DFT results

ferroelectric LiNbO3 [R3c], neutral Li-on-Nb antisite, 40-atom cell by vdW-DF -> theoretical largest spacing between adjacent energy levels near the Fermi level 2.388 eV, theoretical occupied-unoccupied gap 0.000 eV; vs expt.: undoped LiNbO3 (R3c): band gap = 4.0 eV (approximate value)
Ca3MgIn [Cmcm], (001) surface, 5.4 Å film by LDA -> work function 3.09 eV
lanthanum cobalt platinum germanide (La<sub>2</sub>CoPtGe<sub>4</sub>) [Amm2], (010) slab, slab thickness = 6.4 Å by SevenNet-0 (machine-learned potential) -> surface energy γ 0.93 J/m2
francium rubidium silver antimonide (FrRb<sub>2</sub>Ag<sub>3</sub>Sb<sub>2</sub>) [R-3m], Fr<sub>Rb</sub><sup>×</sup>, 32-atom supercell, referenced to the pure elements by HSE06 (remark: doubtful: it includes the strain energy of another functional's geometry) -> energy of formation 0.27 eV
LaRhPdGa2 [P4/nmm] by HSE06 -> theoretical band-gap energy 0.00 eV
Mg<sub>5</sub>AgZn<sub>2</sub> intermetallic [Fmmm], Cu<sub>Zn</sub>, site fraction 1/8 by PBEsol -> substitution energy -0.02 eV
V<sub>8</sub>Cr intermetallic [I4/mmm], (100) slab, slab thickness = 4.4 Å by PBEsol -> work function 3.84 eV
RhZn<sub>7</sub> intermetallic [Fm-3m], v<sub>Zn</sub><sup>×</sup> (next to 12 Zn), 32-atom supercell by r2SCAN -> density of states within about 0.4 eV of the Fermi energy 0.344 states/eV per atom
Ti3WNi2 [P4/mmm], (110) surface, 6.6 Å film by HSE06 (remark: doubtful: it includes the strain energy of another functional's geometry) -> surface energy γ 2.31 J/m2
SiO<sub>2</sub> [P2<sub>1</sub>2<sub>1</sub>2<sub>1</sub>] by r2SCAN -> reciprocal of the direction-averaged inverse hole effective mass 1.857 m_e
BaZrAs<sub>2</sub>O<sub>8</sub> [P-3], Si<sub>As</sub>, site fraction 1/6 by r2SCAN+D3(BJ) -> theoretical largest spacing between adjacent energy levels near the Fermi level 4.731 eV, theoretical occupied-unoccupied gap 0.000 eV
Sc3N2 [P-3m1], P substituting for N, 1 in 14 by r2SCAN -> density of states within about 0.4 eV of the Fermi energy 0.375 states/eV per atom
Sb<sub>2</sub>S<sub>3</sub>, S<sub>Sb</sub><sup>×</sup> (site 2 of 2) in a sheet, 30-atom supercell by HSE06 -> theoretical largest spacing between adjacent energy levels near the Fermi level 0.659 eV
SnSi<sub>5</sub>CGe<sub>5</sub> [Cm], Ge<sub>Si</sub><sup>×</sup> (site 5 of 5), 36-atom supercell by r2SCAN -> density of states within about 0.4 eV of the Fermi energy 0.077 states/eV per atom
lanthanum carbide (LaC<sub>8</sub>) [P6/mmm], (10-11) slab, slab thickness = 12.7 Å by HISS+SOC -> density of states within about 0.2 eV of the Fermi energy 0.138 states/eV per atom
LaY<sub>2</sub>Ga<sub>6</sub> intermetallic [R-3m] by SevenNet-0 (machine-learned potential) -> Hill shear modulus 19.59 GPa, E<sub>VRH</sub> 53.90 GPa, frequency of the highest optical mode at Γ in the computed cell 251.6 cm^-1, mixing enthalpy with respect to P6/mmm LaGa<sub>2</sub> and P6/mmm YGa<sub>2</sub> 6.013 meV atom⁻¹, Poisson's ratio (Hill) 0.376, polycrystalline longitudinal elastic wave velocity v<sub>l</sub> 4.009 km/s
UCo intermetallic [I2<sub>1</sub>3] by HSE06 -> theoretical largest spacing between adjacent energy levels near the Fermi level 0.202 eV, theoretical occupied-unoccupied gap 0.202 eV
Ga2AlAsSe3 [Cm], (010) surface, 3.9 Å film by r2SCAN -> theoretical smallest valence-to-conduction band gap at the same k-point 2.956 eV
K<sub>2</sub>TeI<sub>3</sub>Br [Fmm2] by PBEsol -> mean clamped-ion dielectric constant 4.382, orientationally averaged refractive index in the long-wavelength limit 2.093
IrAl<sub>3</sub> intermetallic [Cmcm], (010) slab, slab thickness = 9.5 Å by HSE06 -> density of states within about 0.2 eV of the Fermi energy 0.264 states/eV per atom
Co<sub>2</sub>PdNi<sub>6</sub> intermetallic [C2/m], Co<sub>Pd</sub><sup>×</sup>, 36-atom supercell by r2SCAN -> density of states within about 0.4 eV of the Fermi energy 1.013 states/eV per atom, spin polarization around the Fermi energy -72.24 %, net spin magnetic moment per cell 35.76 μ_B, largest local spin magnetic moment μ<sub>spin</sub> 2.045 μ_B
MnAu<sub>3</sub> intermetallic [P6<sub>3</sub>/mmc] by r2SCAN (remark: not the ground state) -> heat of formation -0.22 eV/atom
Pt<sub>4</sub>Ag<sub>2</sub>Se<sub>7</sub>S [C2], closely spaced impurity pair by PBEsol -> density of states within about 0.4 eV of the Fermi energy 0.448 states/eV per atom, E<sub>int</sub> of the pair (< 0 for attraction) -0.028 eV
scandium indium hafnium nitride (Sc<sub>2</sub>InHf<sub>2</sub>N<sub>5</sub>) [C2/m], O<sub>i</sub><sup>×</sup>, 30-atom supercell, referenced to the pure elements by HSE06 (remark: doubtful: it includes the strain energy of another functional's geometry) -> energy of formation -0.56 eV